Calculated properties

compound  space group  method  splitting between the top valence band and the next same-spin band [eV]
CuZrF6 (copper(II) hexafluorozirconate)  P-1, No. 2  r2SCAN  0.83
K3Mn2F7  I4/mmm  r2SCAN+U  0.00